Simulation summary

compound & space group & case & method & remark & result & experimental value \\
\hline
trigonal InGa$_{3}$Al$_{4}$N$_{8}$ & P3m1 & - & GLLB-SC & - & calculated E$_{g}$^dir 2.610 eV & - \\
cubic HfNb$_{3}$Co$_{8}$Al$_{4}$ & Pm$\bar{3}$m & - & SevenNet-l3i5 (machine-learned potential) & - & average volume per atom 13 Å³ per atom & - \\
In4NAsP2 & P3m1 & - & PBEsol & - & average volume per atom 23 Å³ per atom & - \\
monoclinic TaCoIrAl$_{5}$ & P2 & ordered, space group P2 & r²SCAN & - & electronic density of states near the Fermi level (within about 0.4 eV) 0.480 states/eV per atom; configurational energy (Pmm2 ordering taken as zero) 44.09 meV/atom & - \\
TaPtSe4 & P2/m & at 0.5 GPa & rev-vdW-DF2 & - & average volume per atom 22 Å³ per atom & - \\
tetragonal Sr$_{2}$NiO$_{2}$Br$_{2}$ & I4/mmm & collinear AFM, moments changing sign from one (101) plane to the next & rev-vdW-DF2 & - & density 5.161 g/cm^3; average nearest-neighbor distance 2.471 angstrom & - \\
orthorhombic Ru$_{4}$NiCu$_{3}$Al$_{8}$ & Amm2 & - & WC & - & electronic density of states near the Fermi level (within about 0.4 eV) 0.351 states/eV per atom & - \\
monoclinic CdAl$_{4}$SbAs$_{3}$Se & Pm & (100) in-plane biaxial strain of +1.5% & HSE06 & - & a-axis lattice constant 7.088 angstrom; unit cell dimension b 4.189 angstrom; unit-cell edge length c 17.44 angstrom; density 4.182 g/cm^3; average nearest-neighbor distance 2.501 angstrom; shortest Cd–neighbor distance in the first coordination shell 2.627 angstrom & - \\
monoclinic CrCu$_{5}$ & Cm & - & HSE06 & - & net magnetic moment μ 0.0 μ_B/atom & - \\
monoclinic C$_{18}$H$_{19}$I$_{2}$FeN$_{6}$O$_{3}$S$_{2}$ & Cc & - & rVV10 & doubtful: the run may have ended in a false, metastable or unconverged electronic or spin state & ΔE$_{f}$ -0.2 eV atom⁻¹ & - \\
Heusler MnCo$_{2}$Ge & - & +3% biaxial (001) strain at constant perpendicular cell length & PBEsol & - & net magnetic moment μ 1.3 μ_B/atom & unstrained MnCo2Ge (Heusler, Fm-3m): saturation moment per atom 1.23 μB \\
hexagonal FeS (iron(II) sulfide) & P6$_{3}$/mmc & - & HSE06 & doubtful: a missing or small moment may come from starting with too little spin, or none & calculated bandgap 0.5 eV & FeS (phase not stated): band gap 0.1 eV \\
trigonal InGa$_{7}$Te$_{2}$Se$_{6}$ & P3m1 & (0001) in-plane biaxial strain of +0.8% & HSE06+D3 & - & average volume per atom 28 Å³ per atom & - \\
cubic NbRhCoCu & F$\bar{4}$3m & - & RPA@PBEsol & doubtful: it includes the strain energy of another functional's geometry & ΔE$_{f}$ -0.2 eV atom⁻¹ & - \\
ZnTa2O6 & C2 & +2.4% biaxial strain in the (001) plane & HSE06+BSE & - & binding energy of the first direct exciton 0.895 eV; E$_{opt}$ (first bright exciton) 5.000 eV; index of refraction n at a wavelength of 589 nm accounting for electron-hole attraction 2.170 & - \\
tetragonal AuBGeS$_{4}$ & I$\bar{4}$ & - & r²SCAN & - & Debye temperature from elastic constants 198.3 K & - \\
tetragonal Y$_{2}$CoNi$_{4}$Si$_{3}$ & P$\bar{4}$m2 & under an applied pressure of 4 GPa & LDA & - & net magnetic moment μ 0.2 μ_B/atom & - \\
triclinic C$_{10}$H$_{6}$Cl$_{2}$N$_{2}$S$_{2}$ & P$\bar{1}$ & under an applied pressure of 1 GPa & r2SCAN+D3(BJ) & - & CBM effective mass 0.85 m_0 & - \\
Lu2Ir5B4 & Fmmm & - & LDA & - & electronic density of states near the Fermi level (within about 0.4 eV) 0.270 states/eV per atom & - \\
Ba2BiPbS6 & P4/mmm & - & r²SCAN & - & electronic density of states near the Fermi level (within about 0.2 eV) 0.459 states/eV per atom & - \\
Cd4Te3S & Pm-3m & - & optB88-vdW & without LO-TO splitting & maximum zone-center phonon frequency (no LO-TO splitting) 135 1/cm & - \\
trigonal Sc$_{6}$O & P$\bar{3}$1m & - & MACE-MPA-0 (machine-learned potential) & - & ΔE$_{f}$ -0.9 eV atom⁻¹ & - \\
Cs2ZnSnTeSe3 & Cm & - & HSE06 & - & calculated bandgap 2.4 eV & - \\
La2TiGeO7 & Cmc21 & +1.5% shear strain between [001] and [100] & MACE-MPA-0 (machine-learned potential) & - & strain-induced change in total energy 0.872 meV/atom; shear component of the stress tensor 1.446 GPa & - \\